First-principles data

When the gas-phase dissociative ionization e⁻ + SnMe3(NHtBu) → SnMe2(NHtBu) + CH3⁺ + 2 e⁻ is calculated with PBE0-D3(BJ)//ωB97X-D3(BJ) (remark: not checked against measurements), the thermodynamic energy threshold E$_{thr}$ at 0 K is 12.73 eV. We ran B2GP-PLYP-D3(BJ)//ωB97X-D3(BJ) on the reaction SiFI$_{2}$(g) + e⁻ → SiFI(g) + I⁻(g) (remark: not checked against measurements) and found that its thermodynamic energy threshold E$_{thr}$ at 0 K is -1.45 eV. When the gas-phase dissociative electron attachment e⁻ + AlMe(vinyl) → Al(vinyl)⁻ + CH3 is calculated with PBE0-D3(BJ)//ωB97X-D3(BJ) (remark: not checked against measurements), the thermodynamic energy threshold E$_{thr}$ at 0 K is 1.68 eV. We ran PBE0-D3(BJ)//ωB97X-D3(BJ) on the gas-phase dissociative electron attachment e⁻ + CuF(vtms) → Cu(vtms) + F⁻ (vtms: vinyltrimethylsilane) (remark: not checked against measurements) and found that its thermodynamic energy threshold E$_{thr}$ at 0 K is 2.38 eV. We ran ωB97M-V//ωB97X-D3(BJ) on the reaction SiHFBrI(g) + e⁻ → SiHFI(g) + Br⁻(g) (remark: not checked against measurements) and found that its thermodynamic energy threshold E$_{thr}$ at 0 K is 0.75 eV. When the gas-phase dissociative electron attachment e⁻ + PHEt → PH⁻ + C2H5 is calculated with r2SCAN-D4//ωB97X-D3(BJ) (remark: not checked against measurements), the thermodynamic energy threshold E$_{thr}$ at 0 K is 1.60 eV. When the gas-phase dissociative electron attachment e⁻ + SiH2(PH3) → SiH(PH3)⁻ + H is calculated with r2SCAN-D4//ωB97X-D3(BJ) (remark: not checked against measurements), the thermodynamic energy threshold E$_{thr}$ at 0 K is 2.37 eV. We ran ωB97M-V//ωB97X-D3(BJ) on the gas-phase ion-pair formation e⁻ + AsMe2(NHMe) → AsMe(NHMe)⁺ + CH3⁻ + e⁻ (remark: not checked against measurements) and found that its thermodynamic energy threshold E$_{thr}$ at 0 K is 9.09 eV.